DFT results

formula	symmetry	method	result
PdRhZrHf	F-43m, #216	r2SCAN	electrons per atom (filled shells, Hf 5d) 2.8; band centre from the Fermi level (filled shells, Hf 5d) -2.93 eV; electrons per atom (filled shells, Zr 4d) 2.9; band centre from the Fermi level (filled shells, Zr 4d) -2.80 eV; electrons per atom (filled shells, Rh 4d) 8.3; band centre from the Fermi level (filled shells, Rh 4d) -3.21 eV
Np2MnN3	Immm, #71	r2SCAN	electrons per atom (filled shells, Mn 3d) 5.3; band centre from the Fermi level (filled shells, Mn 3d) -3.05 eV; electrons per atom (filled shells, Np 6d) 1.8; band centre from the Fermi level (filled shells, Np 6d) -3.66 eV; electrons per atom (filled shells, Np 5f) 3.9; band centre from the Fermi level (filled shells, Np 5f) -1.03 eV
NiY2Ge6	Cmmm, #65	r2SCAN	electrons per atom (filled shells, Y 4d) 2.2; band centre from the Fermi level (filled shells, Y 4d) -2.68 eV; electrons per atom (filled shells, Ni 3d) 8.8; band centre from the Fermi level (filled shells, Ni 3d) -2.66 eV; electrons per atom (filled shells, Ge 4s) 1.4; band centre from the Fermi level (filled shells, Ge 4s) -8.60 eV
Na2La2PtO6	C2	r2SCAN	electrons per atom (filled shells, La 5d) 1.2; band centre from the valence band top (filled shells, La 5d) -3.19 eV; electrons per atom (filled shells, La 4f) 0.2; band centre from the valence band top (filled shells, La 4f) -2.11 eV; electrons per atom (filled shells, Pt 5d) 7.6; band centre from the valence band top (filled shells, Pt 5d) -3.78 eV
Gd3AgO6	P-1	r2SCAN	electrons per atom (filled shells, O 2p) 4.9; band centre from the valence band top (filled shells, O 2p) -1.88 eV
Ga2Ir3B	Pmm2, #25	r2SCAN	electrons per atom (filled shells, B 2p) 2.4; band centre from the Fermi level (filled shells, B 2p) -5.05 eV
TiBa2Se4	P21/m, #11	r2SCAN+rVV10	electrons per atom (filled shells, Ba 5p) 6.0; band centre from the valence band top (filled shells, Ba 5p) -12.34 eV; electrons per atom (filled shells, Ti 3d) 2.7; band centre from the valence band top (filled shells, Ti 3d) -1.69 eV; electrons per atom (filled shells, Se 4p) 5.0; band centre from the valence band top (filled shells, Se 4p) -1.55 eV
C12H17MnN3	P-1	r2SCAN+rVV10	electrons per atom (filled shells, N 2p) 3.5; band centre from the valence band top (filled shells, N 2p) -4.93 eV; electrons per atom (filled shells, H 1s) 0.7; band centre from the valence band top (filled shells, H 1s) -6.80 eV; electrons per atom (filled shells, Mn 3d) 5.3; band centre from the valence band top (filled shells, Mn 3d) -2.42 eV
Pd4SbAs	Cmc21	r2SCAN	electrons per atom (filled shells, As 4s) 1.6; band centre from the Fermi level (filled shells, As 4s) -11.91 eV; electrons per atom (filled shells, As 4p) 3.4; band centre from the Fermi level (filled shells, As 4p) -4.67 eV
CrW3B3	Cmcm, #63	r2SCAN	electrons per atom (filled shells, W 5d) 4.9; band centre from the Fermi level (filled shells, W 5d) -4.05 eV; electrons per atom (filled shells, Cr 3d) 5.2; band centre from the Fermi level (filled shells, Cr 3d) -2.68 eV; electrons per atom (filled shells, B 2p) 2.6; band centre from the Fermi level (filled shells, B 2p) -5.51 eV
CrP5O15	P21/m, #11	r2SCAN+U+rVV10	electrons per atom (filled shells, Cr 3d) 3.9; band centre from the valence band top (filled shells, Cr 3d) -3.18 eV; electrons per atom (filled shells, P 3p) 1.1; band centre from the valence band top (filled shells, P 3p) -6.10 eV; electrons per atom (filled shells, O 2p) 4.9; band centre from the valence band top (filled shells, O 2p) -3.37 eV
Ta2Lu2O7Cl2	C2/m, #12	r2SCAN	electrons per atom (filled shells, Lu 5d) 1.2; band centre from the valence band top (filled shells, Lu 5d) -2.55 eV; electrons per atom (filled shells, Lu 4f) 14; band centre from the valence band top (filled shells, Lu 4f) -2.35 eV; electrons per atom (filled shells, Ta 5d) 2.3; band centre from the valence band top (filled shells, Ta 5d) -4.02 eV